Simulation summary

gas-phase ion-pair formation e⁻ + Mo(MeCp)(CO)(NO) → Mo(MeCp)(NO)⁻ + CO⁺ + e⁻
functional: r²SCAN-D4//ωB97X-D3(BJ)
remark: not checked against measurements; the double hybrid and the other functionals disagree
thermochemical threshold at 0 K: 14.91 eV

gas-phase electron-impact dissociative ionization e + GaCl(AsH3) → Ga(AsH3)⁺ + Cl + 2e
functional: r²SCAN-D4//ωB97X-D3(BJ)
remark: not checked against measurements
thermochemical threshold at 0 K: 10.24 eV

Re(O)H + O⁻ channel of DEA to gaseous ReO2H
functional: r²SCAN-D4//ωB97X-D3(BJ)
remark: not checked against measurements; a ground state's spin is unsure
thermochemical threshold at 0 K: 5.59 eV

Cl⁻ formation from gaseous RuClBr2 by electron-induced ion-pair dissociation, leaving RuBr2⁺
functional: r²SCAN-D4//ωB97X-D3(BJ)
remark: not checked against measurements; a ground state's spin is unsure
thermochemical threshold at 0 K: 8.35 eV

the gas-phase dissociative electron attachment e⁻ + PHCl → PCl⁻ + H
functional: PBE0-D3(BJ)//ωB97X-D3(BJ)
remark: not checked against measurements
thermochemical threshold at 0 K: 1.88 eV

gas-phase dissociative electron attachment e⁻ + MoCpMe → MoCp⁻ + CH3
functional: B2GP-PLYP-D3(BJ)//ωB97X-D3(BJ)
remark: not checked against measurements
thermochemical threshold at 0 K: 2.21 eV

gas-phase dissociative ionization e⁻ + Ga(CH2Ph)Cl2 → GaCl2 + CH2Ph⁺ + 2 e⁻
functional: ωB97M-V//ωB97X-D3(BJ)
remark: not checked against measurements
thermochemical threshold at 0 K: 9.83 eV

gas-phase ion-pair formation e⁻ + Si2H5(NiPr2) → SiH3SiHN(CH(CH3)2)2⁺ + H⁻ + e⁻, parent molecule: (diisopropylamino)disilane
functional: PBE0-D3(BJ)//ωB97X-D3(BJ)
remark: not checked against measurements
thermochemical threshold at 0 K: 8.72 eV

gas-phase ion-pair formation e⁻ + BH2Me → BH2⁺ + CH3⁻ + e⁻
functional: r²SCAN-D4//ωB97X-D3(BJ)
remark: not checked against measurements
thermochemical threshold at 0 K: 12.88 eV

gas-phase formation of the bare Zn⁺ ion via e⁻ + Zn(OAc) → Zn⁺ + OAc + 2e⁻
functional: PBE0-D3(BJ)//ωB97X-D3(BJ)
remark: not checked against measurements
thermochemical threshold at 0 K: 11.27 eV

the gas-phase dissociative ionization e⁻ + Mo(CO)2(NH3) → Mo(CO)(NH3)⁺ + CO + 2 e⁻
functional: CCSD(T)//ωB97X-D3(BJ)
remark: not checked against measurements; a large triples correction; a ground state's spin is unsure
thermochemical threshold at 0 K: 7.30 eV

gas-phase electron-impact dissociative ionization e + CCl2BrI → CClBrI⁺ + Cl + 2e
functional: CCSD(T)//ωB97X-D3(BJ)
thermochemical threshold at 0 K: 10.60 eV